Calculated properties

rhombohedral barium hexafluoronickelate(IV) (space group R-3m, #166), (11-20) face, film thickness 7.3 Å by SG4 => calculated smallest direct gap 1.615 eV
Cd4HgS3Te2 (space group Cm), neutral Te vacancy (site 1 of 2), 30-atom cell by HSE06 hybrid DFT => calculated widest gap near the Fermi level 0.262 eV, calculated gap between filled and empty levels 0.262 eV
tetragonal Fe4Pd5 (space group I4/mmm, #139) by PET-OMat-S (machine-learned potential) => lowest optical phonon at the zone centre (negative if imaginary) 85.01 cm⁻¹
A15 Mo3Pt, substitutional zinc impurity at the molybdenum site, 1 out of 24 by DFT (PBEsol) => density of states within about 0.4 eV of the Fermi level 0.952 states/eV per atom